First-principles data

Compound; System; Method; Remark; Average inverse phonon lifetime due to defects at 2 THz [ns⁻¹]; Average inverse phonon lifetime due to defects at 3 THz [ns⁻¹]; Average inverse phonon lifetime due to defects at 4 THz [ns⁻¹]; Average inverse phonon lifetime due to defects at 6 THz [ns⁻¹]; Average inverse phonon lifetime due to defects at 8 THz [ns⁻¹]; Average inverse phonon lifetime due to defects at 12 THz [ns⁻¹]
4H-SiC; silicon-site iron (Fe_{Si}), 4H polytype, Si(h) site, q = 0, defect concentration 1×10²⁰ cm⁻³; PBEsol (partly with r2SCAN force constants) + T-matrix and Boltzmann transport; "the same calculation in r2SCAN missed its lab check; from a small supercell, whose images affect the defect strongly"; 0.15; 0.90; 4.0; 110; 100; 72